| Crystal | Symmetry | System | Functional | Remark | Result |
|---|---|---|---|---|---|
| HfO2 | Pca2_1, #29 | Zr-C pair (ZrHf–CO), charge -1, spin 1/2, on the O site with 4 Hf at a mean 2.18 Å, about C1 symmetry, nucleus: O with 4 Hf at 2.12 to 2.27 Å, 2.53 Å from the atom with the most spin | r2SCAN on HSE06 geometries | this charge is never the stable one; the electron may be partly the host's own | ¹⁷O quadrupole coupling constant -1.15 MHz; N↑ − N↓ in the atom's Voronoi cell 0.066 electrons |
| non-crystalline Ga2O3 | - | one Ne atom, at one cell's bottleneck, in a ring of 5 Ga and 5 O atoms, centred 1.52 Å from the nearest atom of the undisturbed glass, closest contact Ne to O 2.22 Å | PBE0-D3(BJ) on r2SCAN+rVV10 geometries | not checked against measurements; a learned potential made the glass; bonds of the glass change | gas permeation barrier, taken as the maximum insertion energy along the easiest path through the glass with respect to the free gas 2.42 eV; activation energy for diffusion, from the most stable site to the top of the easiest path through the glass 2.39 eV |
| clean platinum (111) surface | - | ordered monolayer of the phosphonic acid C2H7O3P (R-PO(OH)2 → RPO3H* + ½ H2, R = ethyl), 5 molecules/nm², 1 per cell | r2SCAN+rVV10 on rev-vdW-DF2 geometries | not checked against measurements | work function of the bare surface 5.84 eV |
| gaseous SeH(OEt) | - | name: ethoxohydridoselenium | binary-encounter-Bethe (BEB) theory on G0W0 levels//ωB97X-D3(BJ) | not checked against measurements | total electron-impact ionization cross section Q_ion(10 eV) 0.174 Å²; total electron-impact ionization cross section Q_ion(12 eV) 0.692 Å²; total electron-impact ionization cross section Q_ion(15 eV) 1.97 Å²; total electron-impact ionization cross section Q_ion(20 eV) 4.64 Å²; total electron-impact ionization cross section Q_ion(30 eV) 8.49 Å²; total electron-impact ionization cross section Q_ion(50 eV) 11.6 Å² |
| non-crystalline Ga-Zn oxide of metal composition Ga:Zn = 5:1 | - | O atom (bonded to 3 Ga; to 2 Ga and 1 Zn without the defect; 3.95 Å from the defect) at interstitial H (charge +1; as a hydroxyl; nearest metals Ga at 2.5 Å, Ga at 2.6 Å, Ga at 2.6 Å, Ga at 2.7 Å and Ga at 3.3 Å) | r2SCAN meta-GGA | such values missed their lab check; a learned potential made the glass; includes a lasting rearrangement of the glass | ¹⁷O quadrupolar coupling constant C_Q 5.15 MHz; electric field gradient asymmetry parameter 0.27 |
| Ti substituting for Si at the coincidence interface of tetragonal MoSi2(110) with Ti-terminated TiN(111) | - | substituting on the most compressed Si site, one solute atom per 0.71 nm², matched at 4:9 surface cells, rotated by 0.1°, TiN strained by 0.9% and 0.6% | r2SCAN meta-GGA | not checked against measurements; an idealized interface, with no sites tried inside the TiN | ΔE_seg from a substitutional site in bulk MoSi2 (negative = attractive) 0.16 eV |
| the Σ9 (221)[1-10] symmetric tilt grain boundary in fcc Cu | - | pulled along its normal at 0 K with the lateral lattice held, 80-site bicrystal 5.1 Å across at its narrowest with boundaries 12 Å apart, 450 eV cutoff | DFT (PBEsol) | not checked against measurements; usually a few % past an instability | ideal tensile strength (maximum normal stress) 16.6 GPa |
| diamond cubic Si | - | N-Au pair (NSi–AuSi), net spin moment: 2 μB for charge 0, 1 μB for charge -1 | DD-r2SCAN | the spin is unsure; such values missed their lab check | vertical emission energy for radiative electron capture at charge state 0 0.27 eV; vertical photoionisation energy for electron release from charge state -1 0.58 eV; vertical photoluminescence energy for hole capture at charge -1 0.57 eV; vertical optical ionization energy, hole to the valence band, initial charge state 0 0.88 eV |
| amorphous In-Ga-Zn oxide (In:Ga:Zn = 2:1:2) | - | Zn atom (bonded to 5 O; to 4 O without the defect; 2.52 Å from the defect) at interstitial H (charge +1; as a hydroxyl; nearest metals Zn at 2.4 Å, Zn at 2.5 Å, Zn at 2.5 Å, In at 2.6 Å and In at 3.0 Å) | LAK on r2SCAN geometries | such values missed their lab check; a learned potential made the glass; includes a lasting rearrangement of the glass | ⁶⁷Zn C_Q -12.8 MHz |
| cluster of 5 Mg atoms on Mo(110) | - | putative global minimum, unreacted with the surface | DFT (PBEsol) | the same calculation in r2SCAN+rVV10 missed its lab check; a larger cell may hold a lower, longer shape | ΔE for detaching one adatom to infinite separation on the surface 0.19 eV |
| GaN(10-10), with one F on each top Ga and one H on each top N, after replacing 3.0 N per nm² by 3 F each | - | 0.99 nm² cell | HSE06//r2SCAN+rVV10 | a rebuilt layer, which a real surface needn't reach | valence band maximum of the slab's upper half relative to vacuum -9.11 eV; CBM of the slab's upper half vs. vacuum -5.26 eV |
| H_i near the HfO2/InP(001) interface with In termination | - | 6.2 Å into the InP from interface 2, the lower cation-terminated (001) face of InP against HfO2, bonded to 1 P at charge +1, bonded to 1 In at charge -1 | HSE06 hybrid DFT | one site in one model; its depth differs with its charge; this method missed its lab check | disproportionation energy U_eff for 2 D^q → D^(q+1) + D^(q−1), q = 0 -0.73 eV |
| non-crystalline In-Ga oxide of metal composition In:Ga = 1:2 | - | O atom (bonded to 2 In and 2 Ga; 2.49 Å from the defect) at interstitial H (charge +1; as a hydroxyl; nearest metals Ga at 2.3 Å, In at 2.6 Å, In at 2.6 Å, Ga at 2.7 Å and Ga at 2.7 Å) | LAK on r2SCAN geometries | such values missed their lab check; a learned potential made the glass | ¹⁷O quadrupolar coupling constant C_Q 1.00 MHz |
| reaction cyclo[CH2CH2CHCHCH]* → CpH* + H* on Mo/Si-terminated tetragonal MoSi2(110) | - | - | harmonic transition-state theory on RPBE//rev-vdW-DF2 | - | log10(k_f/s⁻¹) at 200 °C 8.1; log10(k_f/s⁻¹) at 300 °C 8.9; log10(k_f/s⁻¹) at 400 °C 9.5; log10 of the reverse reaction rate per site in s⁻¹ at unit coverages and 300 °C 8.2 |
| amorphous indium gallium zinc oxide with an atomic ratio of In:Ga:Zn = 1:2:1 | - | O atom (bonded to 3 Ga; 3.53 Å from the defect) at interstitial H (charge +1; as a hydroxyl; nearest metals Ga at 2.3 Å, Ga at 2.4 Å, In at 2.8 Å, Ga at 2.9 Å and In at 3.0 Å) | r2SCAN meta-GGA | such values missed their lab check; a learned potential made the glass; includes a lasting rearrangement of the glass | ¹⁷O quadrupolar coupling constant C_Q 5.73 MHz; electric field gradient asymmetry parameter 0.60 |
| cubic BAs | F-43m, #216 | vacancy-Be pair (VB–BeB), ground-state structure at each charge state q | HSEsol | the spin is unsure; not checked against measurements | lowest eigenvalue of the elastic dipole tensor in charge state -1, with the Fermi level at the VBM (positive for lattice expansion) -12.7 eV; middle eigenvalue of the elastic dipole tensor, charge state -1, E_F at the valence band maximum (positive for lattice expansion) 3.3 eV; largest principal value of the elastic dipole tensor in charge state -1 with the Fermi level at the VBM (positive for lattice expansion) 13.6 eV |
| w-AlN | - | Hf-Ca pair (HfAl–CaAl), charge +1, spin 1/2, about C1 symmetry, nucleus: Al with 4 N at 1.85 to 1.90 Å, 1.9 Å from the atom with the most spin, the lower in isotropic coupling's size of 2 such | HSE06 hybrid DFT | the isotropic part lacks core polarization | aluminum-27 A-tensor principal value closest to zero -25.6 MHz; ²⁷Al principal hyperfine constant A_ii (middle in magnitude) -27.5 MHz; aluminum-27 A-tensor principal value with the largest magnitude -28.3 MHz |
| reaction CH3C* → CH3* + C* on Al-terminated D023-ZrAl3(110) | - | - | harmonic transition-state theory on optB88-vdW//rev-vdW-DF2 | the same calculation in rev-vdW-DF2 missed its lab check on barriers | log10(k_f/s⁻¹) at 200 °C -0.4; log10(k_f/s⁻¹) at 300 °C 2.0; log10(k_f/s⁻¹) at 400 °C 3.7; log10 of the reverse reaction rate per site in s⁻¹ at unit coverages and 300 °C 2.7 |
| polar orthorhombic (Pca21) HfO2 with Eu on 6.25% of the cation sites and compensating vacancies on 1.56% of the O sites | - | stress-free, single Hf30Eu2O63 special quasirandom structure, collective polarization reversal through the nonpolar tetragonal intermediate | DFT-LDA | the same calculation in r2SCAN+rVV10 missed its lab check; the tetragonal structure is distorted; real films switch at far lower fields | intrinsic switching field from the maximum slope of the energy path, forward 15.3 MV/cm; backward intrinsic coercive field (maximum-slope estimate from the switching path) 11.1 MV/cm |
| interstitial-type Si defect near the boundary of a SiO2 layer on Si3N4 | - | 6.6 Å into a-Si3N4 from interface 2, q = +4: 4 N neighbours, q = -2: 1 H + 2 N + 1 Si neighbours | TASK | one site in one model; a metastable level in HSE06; the glass itself may hold the carrier; includes a wider rearrangement of the stack; its rebonding leaves an atom further out short of a bond; the defect moves or rebonds away from this site; not converged with the cell's size; the same calculation in HSE06 missed its lab check | +4/+3 trap level above the valence band edge of amorphous Si3N4 0.80 eV |
| polar orthorhombic (Pca21) HfO2 with Lu on 6.25% of the cation sites and compensating vacancies on 1.56% of the O sites | - | (111) epitaxial film, biaxial strain of +2%, alloy modelled by one Hf30Lu2O63 SQS, spatially uniform switching via a tetragonal structure | DFT (PBEsol) | the same calculation in r2SCAN+rVV10 missed its lab check; real films switch at far lower fields | intrinsic switching field from the maximum slope of the energy path, forward 10.0 MV/cm; backward intrinsic coercive field (maximum-slope estimate from the switching path) 11.0 MV/cm |
| GaAs | F-43m, #216 | ordered substitutional alloy with P occupying 1/8 of the As sites, cell formula Ga8As7P, SG F-43m, charge 0, shear plane (111), shear direction [11-2], other σ_ij = 0 | r2SCAN meta-GGA | - | normal strain ε_n across the shear plane at γ = 1.4% 0.0 %; normal strain ε_n across the shear plane at γ = 3.5% 0.0 %; normal strain ε_n across the shear plane at γ = 7% 0.1 %; normal strain ε_n across the shear plane at γ = 10.5% 0.1 %; normal strain ε_n across the shear plane at γ = 14% 0.2 %; normal strain ε_n across the shear plane at γ = 17.5% 0.2 % |
| one Cs atom on suspended single-layer 1H-MoSe2 with one O substituting for Se on the upper side | - | transition state for permeation through the layer | r2SCAN+rVV10 | - | height above the mid-plane of the sheet -0.32 Å; Q_B(Cs) 0.63 e; Hirshfeld moment on Cs 0.06 μB; net spin moment 1 μB; d_min(Cs–O) 2.44 Å; d_min(Cs–Mo) 2.52 Å |
| rutile-phase TiO2 containing 1 Sr in place of Ti and 1 vacant O site per 12 formula units | - | most stable configuration found, cell and ions fully relaxed, P1 symmetry, ideal rutile axes (a ≤ b) | r2SCAN+rVV10 | not checked against measurements; the rutile cell is probably only metastable; the rutile cell is partly reconstructed; the rutile cell can't hold a distortion that may lower it | a 4.566 Å; unit cell parameter b 4.693 Å; unit cell parameter c 2.991 Å; formula unit volume V_fu 32.03 Å^3; largest cell-angle deviation Δθ_max from 90° 1.5 ° |
| non-crystalline SiOₓ of composition x = 1.75 (Si40O70 cell) | - | one triplet O2 molecule, lowest-energy solute site in one amorphous cell, centred 2.97 Å from the nearest atom of the solute-free host, minimum solute–host separation r(O–O) = 3.02 Å | rev-vdW-DF2 on r2SCAN+rVV10 geometries | not checked against measurements; the glass is a bond-switching model; the search can miss sites where the gas takes an electron or reacts | solution energy (relative to the free gas, negative if bound) -0.24 eV |
| extra scandium atom in amorphous hydrogenated silicon carbide (a-SiC:H) with H content of 42% | - | ground-state site in each structural model, averaged over models | r2SCAN meta-GGA | not checked against measurements; the glass is a bond-switching model; charge or spin leaves the guest in some cells | charge-state transition level (+1/0) referenced to the VBM 1.35 eV |
| interstitial H in amorphous In-W oxide (In:W = 14:1) | - | 156-atom sample no. 1, Fermi level at the conduction band minimum, against ½H2 | HSE06 hybrid DFT | a learned potential made the glass; not checked against measurements; includes a lasting rearrangement of the glass | defect formation energy at the lowest-energy site (q = -1, OH beside two trapped electrons) 0.39 eV |
| TiN | Fm-3m, #225 | close-packed B-type step (triangular microfacet) on the Ti-terminated (111) surface, 1 ML step without reconstruction, from vicinal (553) (w_terrace = 11.2 Å), 2nd most stable step-edge termination at mid-range μ in PBEsol, CN_min = 2 (Ti), ΔN_N = −0.33 per period referenced to bulk and terraces | DFT (PBEsol) | such dipoles came out smaller than the few measured ones | electric dipole moment of one repeat length of step (positive for work function change ΔΦ < 0) 0.509 D |
| Ge | Fd-3m, #227 | Ge on an interstitial site at the 90° Lomer dislocation, Burgers vector 1/2⟨110⟩, line along ⟨110⟩, glide plane (001), core structure: 5/7 ring, one defect per 16.1 Å of line | r2SCAN meta-GGA | this method missed its lab check in Si; the clean dislocation would itself be charged; the crystal between the cell's cores is strongly sheared | E_bind to the dislocation, positive when bound, E_F at 12% of E_g from the valence band maximum, q_core = 0 and q_bulk = +2 1.98 eV |
| α-Al2O3 | R-3c | C on Al's site next to Mg on Al's site, in its lowest form at each charge | DD-r2SCAN | the supercell may bias an open shell's anisotropy; not checked against measurements | change in formation energy per unit tensile biaxial strain in the (001) plane for charge state +1 with the Fermi level at the valence band maximum 33 meV/%; strain derivative of the defect formation energy for uniaxial stress along [100] (tensile strain positive), charge state +1, E_F at the VBM, minimum over defect orientations -7 meV/%; max. dE_f/dε over orientations (uniaxial stress ∥ [100], tensile ε > 0, q = +1, E_F = E_VBM) 28 meV/% |
| cubic Y2O3 | - | Sb at the Y position (SbY), net charge -3, electron spin 1/2, host Y site with 6 bonds to O averaging 2.28 Å, symmetry close to C2 | PBEsol on HSE06 geometries | this charge is never the stable one | net unpaired spin on all oxygen atoms combined 0.40 electrons; net unpaired spin on all antimony atoms combined 0.47 electrons; net unpaired spin on all yttrium atoms combined 0.13 electrons |
| bixbyite In2O3 | Ia-3, #206 | H-Mo pair (H_{i}–Mo_{In}), In site with 6 O ligands, mean bond length 2.19 Å, net spin moment 1 μB when the charge is +3 and 2 μB when it is +2 | r2SCAN + one-dimensional multiphonon theory with HSE06 coupling | the pair isn't bound at some charges; from an extrapolated curve; such values missed their lab check badly, and real capture can be far faster | electron capture cross-section σ_n at 300 K via direct multiphonon emission, defect charge q = +3 before capture 4.8e-15 cm² |